RhAl (#221), oxygen displaced off-center from the rhodium lattice site by LAK + defect scattering theory (remark: not checked against measurements) -> Δρ0/c in the dilute limit 19.7 μΩ cm per at.%
Ta (#229), substitutional Te impurity by LAK + defect scattering theory -> Δρ0/c in the dilute limit 7.43 μΩ cm per at.%
WSi2 (#139), C at an interstitial site by RPBE + defect scattering theory (remark: not checked against measurements; only the initial slope, as a whole at.% may add far less; may not be converged with the cell's size; another form has nearly the same energy) -> direction-averaged residual resistivity per atomic percent in the dilute limit 54.9 μΩ cm per at.%
PtAl (#198), Al vacancy by RPBE + defect scattering theory (remark: not checked against measurements; only the initial slope, as a whole at.% may add far less; spin-orbit coupling would change it) -> Δρ0/c in the dilute limit 108 μΩ cm per at.%